{"formula": "ordered Mg0.4Cd0.6Se", "sg": "I-4m2", "case": "silver-on-magnesium substitution (Ag_Mg)", "xc": "r2SCAN+rVV10, against HSE06's band edges", "defect's acceptor level, above the valence-band top [eV]": 0.98, "defect's deepest level, from the nearer band edge [eV]": 0.98}
{"formula": "Ti3ZnN2 (0001)", "sg": "P6_3/mmc", "xc": "r2SCAN", "surface energy [J/m2]": 1.92}
{"formula": "Zr5Al3C", "sg": "P63/mcm", "case": "(0001) surface", "xc": "r2SCAN", "surface energy [J/m2]": 1.93}
{"formula": "calcite-type aluminium orthoborate", "xc": "G0W0@r2SCAN", "calculated band gap by G0W0 [eV]": 9.45}
{"formula": "Cu3Sr6N5", "sg": "P4_2mc", "xc": "r2SCANh", "calculated least direct gap [eV]": 1.51, "density [g/cm³]": 4.80, "energy above competing phases [meV/atom]": -15}
{"formula": "Zn11Gd3 (112)", "sg": "Immm", "xc": "r2SCAN", "surface energy [J/m2]": 1.32}
{"formula": "NaSi2N3", "sg": "Cmc21", "case": "(110) surface", "xc": "r2SCAN", "surface energy [J/m2]": 1.56}
{"formula": "MoIn2O6", "sg": "P321", "xc": "r2SCAN", "formation energy [eV/atom]": -1.93}
{"formula": "In3AgAs2S2", "sg": "P-4m2", "case": "neutral sulfur vacancy (V_S)", "xc": "HSE06+D3", "change of the net moment by a vacancy [μB]": 0.00}
{"formula": "Ga2Ta4C", "sg": "Pbam", "xc": "r2SCAN", "net magnetic moment [μB/atom]": 0.00}
{"formula": "NbTi3C2", "sg": "R-3m", "case": "nitrogen interstitial (N_i)", "xc": "r2SCAN", "binding energy of one added N atom [eV]": 4.43, "volume that one added N atom takes up [Å³]": 1.6, "change of the cell's net moment with one N atom added [μB]": 0.00}
{"formula": "ordered Hf0.25Ti0.75O2", "sg": "P2/c", "case": "vanadium-on-titanium substitution", "xc": "the study of a defect (r2SCAN, against HSE06's band edges)", "defect's formation energy in mid-gap, under the growth that favours it [eV]": -0.08, "defect's formation energy in mid-gap on its cheapest site, under the growth that favours it [eV]": -0.08}